First-principles data

| Formula | Space group | Theory | Shear modulus [GPa] | Modulus of elasticity in tension [GPa] | Poisson ratio | ρ [g/cm³] | Modulus of hydrostatic compression [GPa] | Universal anisotropy |
|---|---|---|---|---|---|---|---|---|
| C₆H₈Cl₂N₂O₂Zn | Pc, no. 7 | r2SCAN+rVV10 | 7.3 | 19.2 | 0.31 | 1.92 | 15.7 | 2.1 |
| Sr₃ScRhO₆ | R3̄c, no. 167 | r2SCAN meta-GGA | 69.9 | 177 | 0.26 | 5.64 | 124 | 0.25 |
| Mg₈Cu₂Au | C2/m, no. 12 | r2SCAN meta-GGA | 26.5 | 68.5 | 0.29 | 4.15 | 53.1 | 0.91 |
| ZrNi₅P | P4/mmm, no. 123 | r2SCAN meta-GGA | 62.8 | 170 | 0.35 | 7.96 | 190 | 0.21 |
| Rh₄Zn₂GaSi | P4/mmm, no. 123 | r2SCAN meta-GGA | 96.0 | 252 | 0.31 | 10.2 | 221 | 0.00 |
| C₁₀H₁₀F₂O₄S₂ | P1̄, no. 2 | r2SCAN+rVV10 | 7.2 | 18.4 | 0.27 | 1.79 | 13.2 | 1.0 |
| Ti₆CO₃N₂ | C2/m, no. 12 | r2SCAN meta-GGA | 142 | 357 | 0.26 | 5.31 | 248 | 0.11 |
| Zr2TiN3 | Immm | r2SCAN meta-GGA | 161 | 402 | 0.25 | 6.68 | 265 | 0.24 |
| Y3SbTe2 | P-3m1 | r2SCAN+rVV10 | 34.0 | 87.1 | 0.28 | 6.11 | 66.8 | 2.7 |
| Sr₆MgRu₂O₁₂ | C2/m, no. 12 | r2SCAN meta-GGA | 71.6 | 180 | 0.26 | 5.43 | 124 | 0.04 |
| SrCrMnP₂ | I4̄m2, no. 119 | r2SCAN meta-GGA | 35.5 | 88.7 | 0.25 | 4.42 | 57.8 | 0.65 |
| CrZr₃S₈ | R3̄m, no. 166 | r2SCAN+rVV10 | 13.3 | 35.8 | 0.34 | 3.67 | 32.1 | 20 |